antifluorite Na₂Te / GGA-PBE / density 2.92 g cm⁻³ / atomization energy per atom 2.47 eV per atom [measured: density = 2.93 g/cm³ (fluorite, X-ray), cohesive energy = 2.52 eV per atom (heats of formation)]